First-principles data

crystal & symmetry & method & mixing energy relative to CsCl$_3$ and CsI$_3$ in the R$\bar{3}$m structure [meV/atom] \\
\hline
cesium dichloroiodide (CsICl$_2$) & R$\bar{3}$m & r2SCAN0 & -199.1 \\